Calculated properties

hydroxylated (-111)-oriented monoclinic HfO2 surface with 2.3 × 10¹⁴ terminal and 2.3 × 10¹⁴ bridging OH per cm², band of the skeletal bend at C bonded to C and three F (mixed with the skeletal bend at C bonded to C and two O; the 3rd highest in wavenumber of 4 such; 3 modes per cell) at the reacting site after the step OH* + CF3COOH → O2CCF3* + H2O, A_cell = 1.3 nm² / r2SCAN+rVV10 (remark: the product may have lower forms) / relative contribution of the named vibration to the band 44 %
amorphous SiO2 surface with 4.1 OH groups per nm², band of the symmetric C-H stretch of CH3 bonded to Si (2 modes per cell) at the reacting site after the step O-H* + SiMe3(OEt) → O-SiMe2(OEt)* + CH4, A_cell = 1.5 nm² / r2SCAN+rVV10 (remark: such values missed their lab check in r2SCAN+rVV10; one small patch, and a learned potential made the glass; the product may have lower forms) / harmonic frequency ω of the band's lowest-frequency mode 3024 1/cm / position of the band's highest-lying mode in the harmonic approximation 3029 1/cm
reaction TiCl4(g) + 11/6 (CH3)2NNH2(g) → TiN(s) + 11/6 CH3NCH2(g) + 1/6 N2(g) + 4 HCl(g) + 1/2 NH3(g) / optB88-vdW//rev-vdW-DF2 (remark: this method missed its lab check, putting depositions too far uphill) / E_elec(products) − E_elec(reactants) 1.63 eV / ΔG_rxn (200 °C, each gas at 1 bar) -1.38 eV / ΔG_rxn (300 °C, each gas at 1 bar) -1.89 eV / ΔG_rxn (400 °C, each gas at 1 bar) -2.40 eV
gaseous GaH2(NiPr2), name: (diisopropylamido)dihydridogallium / G0W0@ωB97X-D3(BJ)//ωB97X-D3(BJ) (remark: not checked against measurements) / electron binding energy of occupied level 20, numbered downward from the highest with degenerate levels taken together 25.7 eV / electron binding energy of occupied level 21, numbered downward from the highest with degenerate levels taken together 27.5 eV
wurtzite AlN in P63mc, S on N's site next to Zn on Al's site, charge 0, atom: S with 3 Al at 2.18 to 2.23 Å and 1 Zn at 2.25 Å, part of the defect / DFT (r2SCAN) / net Bader charge on S in the ground state -1.57 e
indium zinc oxide (amorphous, 1 In per 1 Zn), Zn atom (bonded to 5 O at 1.90 to 2.34 Å), melt-quench model no. 5, without defects / HSE06 on r2SCAN geometries (remark: such values missed their lab check; a learned potential made the glass) / C_Q (e²qQ/h) of ⁶⁷Zn 23.3 MHz
Ge-Si oxidation reaction of Ge(OH)3-SiH3 (a molecular model of SiGe) with aqueous peroxyacetic acid, microsolvated by 3 additional H2O, c(etchant) = 1 mol/L, oxidation in multiple steps / ωB97M-V/SMD//B3LYP-D4 (remark: this method missed its lab check) / Gibbs energy of the first transition state relative to the separated reactants (Si-O forms, Ge-Si breaks and 3 H transfers, 25 °C) 66.6 kJ/mol / Gibbs energy of the reaction intermediate referenced to the infinitely separated reactants (after bond scission, with no group in its place, 25 °C) 2.6 kJ mol⁻¹ / Gibbs energy of the second transition state relative to the separated reactants (Ge-O forms, O-O breaks and H transfer, 25 °C) 35.0 kJ/mol
non-crystalline In2O3, O atom (of a hydroxyl; neighbours In at 2.28 Å (which has 7 O), In at 2.35 Å (6 O), In at 2.58 Å (4 O); H at 0.967 Å; 0.97 Å from the defect) at interstitial H (charge -1; as a hydroxyl; nearest metals In at 2.6 Å, In at 2.7 Å, In at 2.7 Å, In at 2.9 Å and In at 2.9 Å) / LAK ΔSCF on r2SCAN geometries (remark: a learned potential made the glass; metals trap two of the electrons, and in HSE06 such forms are almost never as stable as charge +1; includes a lasting rearrangement of the glass; without the cell's charged background, about 0.2 eV higher per unit of positive charge) / ΔBE(O 1s) relative to the O mean in the defect-free film 0.93 eV
gallium zinc oxide (amorphous, 1 Ga per 1 Zn), Zn atom (bonded to 4 O; 3.79 Å from the defect) at an O vacancy holding one H (charge +1; as H on metal; the missing O was bonded to 1 Ga and 3 Zn; nearest metals Zn at 1.7 Å, Zn at 2.0 Å, Ga at 2.1 Å, Zn at 2.9 Å and Ga at 3.4 Å) / LAK on r2SCAN geometries (remark: such values missed their lab check; a learned potential made the glass) / C_Q (e²qQ/h) of ⁶⁷Zn -22.7 MHz
4H-SiC in P63mc, O on C's site next to a vacancy of C, on the hexagonal site of C and the quasi-cubic site of C, net spin 0 μB at charge +2 and 1 μB at charge +1 / HISS (remark: such values missed their lab check) / photoluminescence linewidth at 0 K for recombination of a conduction-band electron with the defect in charge state +2 0.42 eV / free-to-bound emission linewidth at 0 K (hole capture in charge state +1) 0.41 eV
H/WSi2(112) (tetragonal, Si termination, N precoverage 9.6 nm⁻²), lateral cell area: 1.24 nm² / rev-vdW-DF2 (remark: the surface itself rearranges; the layer has a lower arrangement that the search missed; may include a further rebuilding of the surface) / nearest surface Si distance from adsorbate H 1.48 Å
polar orthorhombic (Pca21) ZrO2 with Sn on 6.25% of the cation sites, (001) film at -2% biaxial strain, one quasi-random Zr30Sn2O64 cell, single domain, axis 1 the long one and 3 along the polarization as counted from fluorite / DFT (PBEsol) (remark: not checked against measurements) / stiffness tensor element c44 86 GPa / stiffness tensor element c55 92 GPa / stiffness tensor element c66 137 GPa